With PBEsol ΔSCF on r2SCAN+rVV10 geometries, we obtain for a surface Ta atom (bonded to H and 5 N, and to B of the adsorbate; 0.6 Å below the adsorbate-free surface's top heavy atom; one of 2 alike) beside reacted B2H6 (rearranged) on uncovered, distorted (100) face of TaN in its cubic phase (adsorbed at an areal density of 0.65/nm²) (remark: its lab check passed, but had no case like this; the thin slab distorts; the surface is metastable, as it has a lower form; the slab is probably too thin, so it may be 0.4 eV off; other products may be lower) a core-level Ta 4f7/2 binding-energy shift (relative to the substrate's own line) of -0.29 eV.